At the PET-MAD (a learned potential, unrelaxed) level, Al for Ge in the film (site 3, with 4 Ti, 2 Ge and 1 Si as neighbours) at a contact of amorphous Ti0.50(Si,Ge)0.50 on Si0.5Ge0.5, sample 4 shows a segregation energy relative to the bulk of -0.0823 eV.

According to HSE06 with spin–orbit coupling, S for Si in the film (site 8, with 5 Ti and 3 Si as neighbours) at a contact of amorphous Ti0.50Si0.50 on Si, wide sample 9 has a segregation energy relative to the bulk of -2.26 eV and an electron Schottky barrier shift Δφ_Bn of -0.004 eV.

At the r2SCAN (VASP, relaxed) level, the B-for-Si substitution at plane 4, site 8 (4-fold coordinated by Si) in wide sample 7 of the a-Ti0.50Si0.50-on-Si contact shows a segregation energy relative to the bulk of -0.402 eV, an electron Schottky barrier shift Δφ_Bn of 0.371 eV and an added volume ΔV from the dopant of -12.4 Å3.

At the r2SCAN (VASP, relaxed) level, the Ga-for-Si substitution at plane 4, site 1 (4-fold coordinated by Si) in a-Ti0.33Si0.67-on-Si contact sample 1 shows a segregation energy relative to the bulk of -0.228 eV, an electron Schottky barrier shift Δφ_Bn of 0.601 eV and an added volume ΔV from the dopant of -0.508 Å3.

According to HSE06 (VASP, unrelaxed), the In-for-Si substitution at plane 2, site 4 (4-fold coordinated by Si) in a-Mo0.33Si0.67-on-Si contact sample 2 has a segregation energy relative to the bulk of -0.956 eV and an electron Schottky barrier shift Δφ_Bn of 0.160 eV.

According to PET-MAD (a learned potential, unrelaxed), In for Si in plane 1 (site 1, with 3 Ti and 3 Si as neighbours) at a contact of amorphous Ti0.50Si0.50 on Si, sample 11 has a segregation energy relative to the bulk of -0.698 eV.

According to HSE06 with spin–orbit coupling, Ga for Si in plane 2 (site 1, with 1 Ge and 3 Si as neighbours) at a contact of amorphous Ti0.62(Si,Ge)0.38 on Si0.5Ge0.5, sample 3 has a segregation energy relative to the bulk of -0.513 eV and an electron Schottky barrier shift Δφ_Bn of 0.104 eV.

According to PET-MAD (a learned potential, unrelaxed), the Se-doped a-Ti0.50Si0.50/Si contact (sample 22, dopant on Si site 10 in the film, coordination 7 Ti + 2 Si) has a segregation energy relative to the bulk of -1.58 eV.

At the PET-MAD (a learned potential, unrelaxed) level, Se_Si at the a-Ti0.50(Si,Ge)0.50/Si0.5Ge0.5 contact (sample 13, plane 3, site 2, neighbours: 1 Ge, 3 Si) shows a segregation energy relative to the bulk of -0.793 eV.

At the r2SCAN (VASP, relaxed) level, interstitial P in the amorphous film of an a-Ti0.50Si0.50/Si contact (site 3, 1 Ti and 6 Si neighbors, sample 22) shows a segregation energy relative to the bulk of -0.208 eV, an electron Schottky barrier shift Δφ_Bn of -0.0954 eV and an added volume ΔV from the dopant of 8.35 Å3.

At the HSE06 (our DFT code, unrelaxed) level, P for Ge in plane 3 (site 4, with 3 Ge and 1 Si as neighbours) at a contact of amorphous Ti0.50(Si,Ge)0.50 on Si0.5Ge0.5, sample 4 shows a segregation energy relative to the bulk of -0.4 eV and an electron Schottky barrier shift Δφ_Bn of -0.452 eV.

At the r2SCAN (VASP, relaxed) level, the Ga-for-Si substitution at plane 2, site 3 (4-fold coordinated by Si) in a-Zr0.50Si0.50-on-Si contact sample 1 shows a segregation energy relative to the bulk of -0.511 eV, an electron Schottky barrier shift Δφ_Bn of 0.259 eV and an added volume ΔV from the dopant of -0.987 Å3.